First-principles data

compound	symmetry	method	result
Ti3PdC	Imma	DFT (r2SCAN)	mean net atomic charge of Ti from Bader analysis 1.47 e; mean net atomic charge of Pd from Bader analysis -2.17 e; mean net atomic charge of C from Bader analysis -2.24 e
CrSBr	Pmmn	r²SCAN+rVV10	mean net atomic charge of Cr from Bader analysis 1.43 e; mean net atomic charge of S from Bader analysis -0.91 e; mean net atomic charge of Br from Bader analysis -0.52 e
C5H6N4O4	P21/c	r²SCAN+rVV10	mean net atomic charge of C from Bader analysis 0.20 e; mean net atomic charge of H from Bader analysis 0.21 e; mean net atomic charge of O from Bader analysis -0.51 e; mean net atomic charge of N from Bader analysis -0.06 e
TiMnCo2	P4/mmm	DFT (r2SCAN)	mean net atomic charge of Ti from Bader analysis 1.35 e; mean net atomic charge of Mn from Bader analysis 0.36 e; mean net atomic charge of Co from Bader analysis -0.85 e
Ti3Ni2Pd2As4	Pm	DFT (r2SCAN)	mean net atomic charge of Ti from Bader analysis 1.46 e; mean net atomic charge of Ni from Bader analysis -0.11 e; mean net atomic charge of Pd from Bader analysis -0.44 e; mean net atomic charge of As from Bader analysis -0.81 e
Na2Al2Si3O10·3H2O	Cc	DFT (r2SCAN)	mean net atomic charge of Na from Bader analysis 0.90 e; mean net atomic charge of Al from Bader analysis 2.58 e; mean net atomic charge of H from Bader analysis 0.61 e; mean net atomic charge of Si from Bader analysis 3.34 e; mean net atomic charge of O from Bader analysis -1.59 e
Cm2GeMoO8	I-4	DFT (r2SCAN)	⟨q_Bader⟩(Cm) 2.23 e; mean net atomic charge of Ge from Bader analysis 2.44 e; mean net atomic charge of Mo from Bader analysis 2.79 e; mean net atomic charge of O from Bader analysis -1.21 e
Ca5Zn2Sb	I4/mcm	DFT (r2SCAN)	mean net atomic charge of Ca from Bader analysis 1.25 e; mean net atomic charge of Zn from Bader analysis -1.90 e; mean net atomic charge of Sb from Bader analysis -2.45 e